First-principles data

LiAgGeO2 (space group P42/mnm); r²SCAN; heat of formation -1.20 eV per atom
LiIn3 (space group Pnma), (102) facet; r²SCAN; E_vac − EF 3.90 eV
Ba2PtSiO6 (space group R-3m); r²SCAN; heat of formation -2.32 eV per atom
Ca3Zr2As3 (space group I4/mmm); r²SCAN; volume per atom 25.2 Å^3/atom
W5AuBi (space group P2/m); r²SCAN; net magnetic moment μ 0.00 Bohr magnetons per atom
Zr3Co (space group Cmcm), (010) surface; r²SCAN; surface formation energy 1.49 J m⁻²
Ni9Ge (space group P4/mmm); r²SCAN; shear modulus μ 93 GPa; Young's modulus E 244 GPa
Ba3SrZn2Ir2O12 (space group Pn-3m); r²SCAN; heat of formation -2.00 eV per atom